Simulation summary

molybdenum disilicide (I4/mmm), Ag-on-Mo substitution (Ag_Mo), Δμi ≤ 0 and vacancy E_f ≥ 0 as the only bounds on the rich limits, no limits from other compounds | optB86b-vdW on r²SCAN geometries (remark: not checked against measurements; may not be converged with the cell's size) | solution energy (Mo-rich, Ag from bulk Ag): 3.96 eV | solution energy (Si-rich, Ag from bulk Ag): 2.58 eV
IGZO (P2/m), Zr-on-Ga substitution (Zr_Ga), Ga and Zn ordered in rows, charge +1, atom: O with 1 Ga at 1.90 Å, 1 Zr at 2.00 Å and 2 Zn at 2.00 to 2.44 Å, 2.0 Å from the defect | r²SCAN ΔSCF (remark: such values missed their lab check) | core-level O 1s binding-energy shift (relative to the same site in the perfect crystal): 0.47 eV | core-level O 1s binding-energy shift (relative to the mean over O's sites in the perfect crystal): 0.74 eV | initial-state part of the O 1s shift (relative to the same site in the perfect crystal): 0.52 eV | final-state (screening) part of the O 1s shift (relative to the same site in the perfect crystal): -0.05 eV
Al3Sc(111)/O-terminated α-quartz SiO2(0001) coincidence interface with P substituted on Sc sites, substituting on the most open Sc site, one solute atom per 0.87 nm², matched at 3:4 surface cells, rotated by 30°, SiO2 strained by 1.7% and 1.7% | DFT-r2SCAN (remark: not checked against measurements; an idealized interface, with no sites tried inside the SiO2; the partner has distorted; a lower structure may exist; the solute relaxes over 1 Å off that site) | segregation energy from a substitutional site in bulk Al3Sc (negative if bound): -2.45 eV
normally coordinated O atom near the a-Al2O3/bixbyite In2O3(001) interface, 3.1 Å into the amorphous Al2O3 from interface 2, total charge +1, reaction: O-H → H on another O, sought towards the channel's middle | DFT-HSE06 (remark: one path at one site in one model; may include a change elsewhere in the stack; not checked against measurements) | forward barrier: 0.63 eV
clean Cu(111), (cyclopentadienyl)tris(dimethylamido)hafnium adsorbed on a full inhibitor layer of 1,3-dimethylimidazol-2-ylidene (bound by IMe → C5H7N2* + ½ H2; 3.4 per nm²), less one molecule per cell,, A = 1.48 nm² per cell | optB88-vdW//r²SCAN+rVV10 (remark: not checked against measurements) | molecular adsorption energy (negative if bound): -1.12 eV
germanium, O interstitial (O_i), at the measured lattice, charge 0, C1 but nearly C2 symmetry, local vibrational mode: the highest of 2, an asymmetric Ge-O-Ge stretch | DFT-r2SCAN | share of the mode's kinetic energy (on the defect's O): 0.91 | share of the mode's kinetic energy (on a Ge 1.77 Å from the defect's O, the higher in share of 2 such): 0.04 | share of the mode's kinetic energy (on a Ge 1.77 Å from the defect's O, the lower in share of 2 such): 0.04 | angle of the motion from a ⟨111⟩ direction (for the defect's O): 0 degrees
gaseous HfCl4(py), name: tetrachloro(pyridine)hafnium | ωB97X-D3(BJ) | shortest Hf-Cl distance (center to ligand): 2.344 Å | longest Hf-Cl distance (center to ligand): 2.356 Å | Hf-N distance: 2.419 Å | smallest Cl-Hf-Cl angle: 96 degrees | largest Cl-Hf-Cl angle: 119 degrees | smallest Cl-Hf-N angle: 82 degrees
amorphous Ga2O3, O atom (bonded to 3 Ga; 2.59 Å from the defect) at interstitial H (charge -1; as H on metal; nearest metals Ga at 1.6 Å, Ga at 2.5 Å, Ga at 2.6 Å, Ga at 2.8 Å and Ga at 3.7 Å) | DFT-r2SCAN (remark: not checked against measurements; a learned potential made the glass; usually not the lowest form at this charge; includes a lasting rearrangement of the glass; without the cell's charged background, about 0.2 eV higher per unit of positive charge; with the core hole its sign may differ) | initial-state O 1s binding-energy shift (relative to its element's mean in the defect-free film): -0.19 eV | initial-state O 1s binding-energy shift (relative to the same atom without the defect): -0.43 eV
pristine C54 TiSi2(001), N atom (in C8H24N4Ta; bonded to 2 C and Ta; N-C 1.44 to 1.46 Å, N-Ta 2.04 Å) of reacted Ta(NMe2)5 (split into C8H24N4Ta (on Si and Ti) and C2H6N (on Ti)), areal coverage of 0.64 per square nanometer | r²SCAN+rVV10 (remark: the thin slab distorts; the surface is metastable, as it has a lower form; other products may be lower) | height above the adsorbate-free surface's top heavy atom: 2.9 Å
Zr3Cu4Si4 (Immm), r2SCAN structure, axes a < b < c | HSE06 + Boltzmann transport with a constant mean free path (remark: not checked against measurements) | transverse orbital magnetoresistance Δρ/ρ (averaged over three axes, with field times mean free path at 100 T nm): 1.6 % | transverse orbital magnetoresistance Δρ/ρ (averaged over three axes, with field times mean free path at 1000 T nm): 46 % | longitudinal orbital magnetoresistance Δρ/ρ (averaged over three axes, with field times mean free path at 100 T nm): 0.87 % | longitudinal orbital magnetoresistance Δρ/ρ (averaged over three axes, with field times mean free path at 1000 T nm): 17 %
bare monoclinic ZrO2(-111) substrate, ordered monolayer of the carboxylic acid C3H6O2 (R-COOH → RCOO* + H*, R = ethyl, H* on a surface anion), 4.51 molecules per square nanometre, with 2 in the computational cell | rev-vdW-DF2 | mean number of bonds to the surface: 1.5 per molecule | mean bond length from the molecule's O to the surface's Zr: 2.20 Å
the reaction CH3NCCH2* + O* → CH3NCCH* + OH* on Ru(10-11) | harmonic transition-state theory on r²SCAN+rVV10//rev-vdW-DF2 (remark: the same calculation in rev-vdW-DF2 missed its lab check on barriers) | log10 of the forward rate constant in s⁻¹ (200 °C, per site at unit coverages): -2.3 | log10 of the forward rate constant in s⁻¹ (300 °C, per site at unit coverages): 0.4 | log10 of the forward rate constant in s⁻¹ (400 °C, per site at unit coverages): 2.3 | log10 of the backward rate constant in s⁻¹ (300 °C, per site at unit coverages): 1.1
rutile tin dioxide, Ge-on-Sn substitution (Ge_Sn) | DD-RSH-CAM | lowest stable charge: 0.00 e
iridium, Au–vacancy pair (V_Ir–Au_Ir), in the lowest-lying minimum on its diffusion path | DFT-r2SCAN (remark: the same calculation in PBEsol missed its lab check) | lowest principal value of the elastic dipole (positive if it expands the crystal): -6.8 eV | middle principal value of the elastic dipole (positive if it expands the crystal): -5.6 eV | highest principal value of the elastic dipole (positive if it expands the crystal): -4.9 eV
ZrSi2 (Cmcm), off-center O on Si's site, the 4c Si site whose nearest neighbor is Si at 2.60 Å | PBEsol + defect scattering theory (remark: not checked against measurements) | residual resistivity in the dilute limit (averaged over directions): 46.7 μΩ cm per at.%
SiH3(NMe2)/Mo(110) adsorption system with no coadsorbates, molecularly adsorbed at 0.89 per nm² | vdW-DF2 (remark: at best metastable, as a reacted form is lower in r2SCAN+rVV10) | shortest bond from adsorbate Si to surface Mo: 2.62 Å
bulk CuCl2 crystal (C2/m), etch reaction CuCl2(s) + 2 Hhfac(g) → Cu(hfac)2(g) + 2 HCl(g) | rev-vdW-DF2//r²SCAN+rVV10 (remark: only r2SCAN+rVV10 has a lab check's verdict) | overall reaction energy per atom removed: 1.25 eV
W(CO)6 adsorbed on TiN(111) with a full monolayer of NH at the next N lattice sites, molecularly adsorbed at 1.08 per nm² | rev-vdW-DF2 (remark: not checked against measurements; an idealized termination) | adsorption energy (negative if bound): -0.38 eV
alpha-Al2O3 (R-3c), Si migration by the vacancy mechanism, path: the lowest for long-range travel within one plane, on Al's site, paired with a vacancy of Al, charge -2 | DFT-r2SCAN (remark: not checked against measurements) | migration barrier: 2.26 eV | migration volume (positive if pressure raises the barrier): 4.5 Å³ | slope of the migration barrier with tensile biaxial strain in the (001) plane: -76 meV/% | slope of the migration barrier with tensile strain under uniaxial stress along [100] (minimum over orientations): -95 meV/% | slope of the migration barrier with tensile strain under uniaxial stress along [100] (maximum over orientations): 36 meV/%
a-InGaZnO (In:Ga:Zn = 2:3:1), Ga atom (bonded to 4 O; 2.49 Å from the defect) at interstitial H (charge -1; as H on metal; nearest metals Ga at 1.6 Å, Zn at 1.7 Å, Ga at 2.5 Å, Ga at 3.0 Å and In at 3.0 Å) | HSE06 on r²SCAN geometries (remark: such values missed their lab check; a learned potential made the glass; usually not the lowest form at this charge; includes a lasting rearrangement of the glass; the sign means little, as η is near 1) | quadrupole coupling C_Q of ⁷¹Ga: -21.6 MHz
SiClI3/IrSi(011), Si-terminated, axes b < a < c | r²SCAN+rVV10//rev-vdW-DF2 (remark: the same calculation in rev-vdW-DF2 missed its lab check; some starts fell apart, so it may be short-lived) | adsorption energy (negative if bound): -0.95 eV | formation energy (against HCl(g), SiH4(g), HI(g) and H2(g)): -3.81 eV
monoclinic HfO2 (P21/c), Bi on Hf's site, net spin 1 μB at charge 0 and 0 μB at charge -1 | DFT-r2SCAN (remark: one charge is never the lowest (negative U); such values missed their lab check) | relaxation energy (charge 0, from the geometry of charge -1): 0.77 eV | Huang Rhys factor (charge 0, from the geometry of charge -1): 13 | effective phonon energy (charge 0, along the 0/-1 configuration coordinate): 49 meV | relaxation energy (charge -1, from the geometry of charge 0): 0.85 eV | Huang Rhys factor (charge -1, from the geometry of charge 0): 15 | effective phonon energy (charge -1, along the 0/-1 configuration coordinate): 50 meV
Mn at the coincidence interface of Cu(111) with W(110), one solute atom per 1.11 nm², matched at 10:8 surface cells, rotated by 5.3°, W strained by -0.3% and -2.3% | DFT-PBEsol (remark: not checked against measurements; an idealized interface, with no sites tried inside the W) | segregation energy from a substitutional site in bulk Cu (negative if bound) (most stable site): -0.25 eV
the aqueous equilibrium [In(NH3)(H2O)5]³⁺ ⇌ [In(NH3)(OH)(H2O)4]²⁺ + H⁺ | ωB97M-V/SMD//B3LYP-D4 with 12 explicit outer waters (remark: this method missed its lab check; the method's mean absolute error on like measurements is 1.6 log units) | pKa at 25 °C: 3.2 | standard Gibbs energy of reaction at 25 °C: 18.5 kJ/mol